r2SCAN+rVV10 run on a-SiO2 with CH3 bonded to surface Si at 4.1 groups/nm², C atom (in C3H6O; bonded to O and 2 C, and to C of the surface) of reacted acetone (turned into C4H9O (with CH3 from the slab, on Si)), coverage 0.69 per nm² (remark: one small patch, and a learned potential made the glass; other products may be lower) finished: bond length d(C-O) = 1.45 angstrom, C–C bond length = 1.52 angstrom, bond distance r(C–C) to the surface = 1.52 angstrom, Δz above the uppermost heavy atom of the adsorbate-free surface = 0.9 angstrom
r2SCAN+rVV10 run on a-HfO2 (6.7 F/nm²), C atom (in C2H3O2; bonded to 2 O and C) of reacted acetic acid (split into C2H3O2 (on Hf) and H (on O)), coverage 0.84 per nm² (remark: one small patch, and a learned potential made the glass; the surface is metastable, as it has a lower form; other products may be lower) finished: bond length d(C-O) = 1.27 angstrom, C–C bond length = 1.49 angstrom, Δz above the uppermost heavy atom of the adsorbate-free surface = -0.5 angstrom
r2SCAN+rVV10 run on adsorbate-free Rh (111) facet, C atom (in C4MoO4; bonded to O and Mo; one of 2 alike) of reacted Mo(CO)6 (split into C4MoO4 (on Rh) and 2 × CO (on Rh)), coverage 1.01 per nm² (remark: other products may be lower) finished: bond length d(C-O) = 1.14 angstrom, bond length d(C-Mo) = 2.00 angstrom, Δz above the uppermost heavy atom of the adsorbate-free surface = 3.4 angstrom
r2SCAN+rVV10 run on p(2×2)-O/Ir(111) (0.25 ML, fcc hollow), C atom (in CO; bonded to O, and to Ir of the surface; one of 2 alike) of reacted W(CO)6 (split into C4O4W (on Ir and O) and 2 × CO (on Ir)), coverage 0.98 per nm² (remark: other products may be lower) finished: bond length d(C-O) = 1.15 angstrom, r(C_ads–Ir_surf) = 1.84 angstrom, Δz above the uppermost heavy atom of the adsorbate-free surface = 0.8 angstrom
r2SCAN+rVV10 run on adsorbate-free Ru (0001) facet, C atom (in C4O4W; bonded to O and W, and to 2 Ru of the surface; one of 2 alike) of the adsorbed product of the step W(CO)5* → W(CO)4* + CO* (earlier: W(CO)6 dissociates at its bond to CO), coverage 0.99 per nm² (remark: the product may have lower forms) finished: bond length d(C-O) = 1.23 angstrom, bond length d(C-W) = 2.05 angstrom, shortest C–Ru bond length to the surface = 2.09 angstrom, maximum C–Ru bond distance to the substrate = 2.51 angstrom, Δz above the uppermost heavy atom of the adsorbate-free surface = 1.9 angstrom
r2SCAN+rVV10 run on Si-terminated bare CoSi2(111) surface (outermost trilayer Si-Co-Si), C atom (bonded to O, and to Co of the surface) of intact adsorbed CO, coverage 0.91 per nm² finished: bond length d(C-O) = 1.15 angstrom, r(C_ads–Co_surf) = 1.74 angstrom, Δz above the uppermost heavy atom of the adsorbate-free surface = 1.4 angstrom
r2SCAN+rVV10 run on adsorbate-free W (110) facet, C atom (in C5O5W; bonded to O and W; one of 3 alike) of the adsorbed product of the step W(CO)6 → W(CO)5* + CO*, coverage 0.88 per nm² (remark: the product may have lower forms) finished: bond length d(C-O) = 1.14 angstrom, bond length d(C-W) = 2.03 angstrom, Δz above the uppermost heavy atom of the adsorbate-free surface = 3.8 angstrom
r2SCAN+rVV10 run on hydroxyl-terminated α-Al2O3(0001) at a bridging OH coverage of 15.3 nm⁻², C atom (in C12H27HfO3; bonded to O and 3 C; one of 3 alike) of the adsorbed product of the step O-H* + Hf(OtBu)4 → O-Hf(OtBu)3* + tBuOH, coverage 0.73 per nm² (remark: the product may have lower forms) finished: bond length d(C-O) = 1.42 angstrom, minimum C–C bond length = 1.52 angstrom, max. C-C bond distance = 1.53 angstrom, Δz above the uppermost heavy atom of the adsorbate-free surface = 3.4 angstrom
r2SCAN+rVV10 run on Mo(110) surface with a 1/2 ML (2×1) oxygen overlayer in threefold sites, C atom (bonded to O and Ru, and to 3 Mo of the surface) of intact adsorbed tricarbonyl(2,3-dimethylbutadiene)ruthenium, coverage 0.89 per nm² (remark: at best metastable, as a reacted form is lower) finished: bond length d(C-O) = 1.33 angstrom, bond length d(C-Ru) = 2.00 angstrom, shortest C–Mo bond length to the surface = 2.17 angstrom, maximum C–Mo bond distance to the substrate = 2.31 angstrom, Δz above the uppermost heavy atom of the adsorbate-free surface = 0.4 angstrom
r2SCAN+rVV10 run on β-Si3N4(0001) with 6.0 NH2 and 6.0 NH per nm², C atom (in C12H27HfO3; bonded to O and 3 C; one of 3 alike) of the adsorbed product of the step N-H* + Hf(OtBu)4 → N-Hf(OtBu)3* + tBuOH, coverage 0.67 per nm² (remark: the product may have lower forms) finished: bond length d(C-O) = 1.42 angstrom, minimum C–C bond length = 1.52 angstrom, max. C-C bond distance = 1.53 angstrom, Δz above the uppermost heavy atom of the adsorbate-free surface = 3.2 angstrom
r2SCAN+rVV10 run on clean (100)-oriented TiN surface, C atom (in C2F3O2; bonded to 2 O and C) of reacted CF3COOH (split into C2F3O2 (on Ti) and H (on N)), coverage 0.86 per nm² (remark: other products may be lower) finished: bond length d(C-O) = 1.25 angstrom, C–C bond length = 1.55 angstrom, Δz above the uppermost heavy atom of the adsorbate-free surface = 2.6 angstrom
r2SCAN+rVV10 run on clean (110)-oriented RuAl surface, C atom (bonded to O and Co) of intact adsorbed Co(CO)3(NO), coverage 1.00 per nm² (remark: at best metastable, as a reacted form is lower) finished: bond length d(C-O) = 1.14 angstrom, bond length d(C-Co) = 1.77 angstrom, Δz above the uppermost heavy atom of the adsorbate-free surface = 3.5 angstrom
r2SCAN+rVV10 run on bare Si(100), with buckled dimers (p(2×2)), C atom (in C5H7O; bonded to O and 2 C) of reacted acetylacetone (enol) (split into C5H7O (on Si) and OH (on Si)), coverage 0.85 per nm² (remark: other products may be lower) finished: bond length d(C-O) = 1.28 angstrom, minimum C–C bond length = 1.42 angstrom, max. C-C bond distance = 1.49 angstrom, Δz above the uppermost heavy atom of the adsorbate-free surface = 2.0 angstrom